Calculated properties

Crystal  Space group  Theory  Result
intermetallic ScNiAl$_5$  P4/mmm  DFT (PBEsol)  resistivity at 300 K 9.4 μΩ cm
Ni$_2$InSbO$_6$  R3  r2SCAN+U  density 6.70 g/cm³
KYI$_3$ (potassium yttrium iodide)  P6$_3$/m  r2SCAN+rVV10, for the best-conducting or the mean polarisation  photon energy at which transitions between bands give an ε2 of 1 for the best-conducting or the mean polarisation 4.65 eV; energy of the lowest plasmon for the best-conducting or the mean polarisation 1.68 eV
NiRhP3S  Pc  r2SCAN meta-GGA  density 5.52 g/cm³; energy above competing phases 38 meV/atom; cohesive energy 4.48 eV/atom
Hg$_3$Nb$_2$O$_2$F$_8$  Cm  r2SCAN+rVV10  calculated Kane energy of the transition across the least direct gap 3.31 eV
KGaCr2O8  C2/m  r2SCAN meta-GGA  energy of formation -1.97 eV per atom
Sr2BiNbO6  P21/c  r2SCAN meta-GGA  density-of-states mass of the electrons 0.59 mₑ; electron mass in the lightest direction 0.46 mₑ; electron mass in the heaviest direction 0.86 mₑ; electrons' distance to the next band at their edge 0.17 eV; density-of-states mass of the holes 1.04 mₑ; hole mass in the lightest direction 0.44 mₑ
La$_2$O$_2$Se  P-3m1  a symmetry test for piezoelectricity  largest harvesting figure e31,f²/ε 0.0 GPa; hydrostatic piezoelectric coefficient 0.0 pC/N; largest piezoelectric shear coefficient 0.0 pC/N; largest coupling of a shear thickness vibration 0.0 %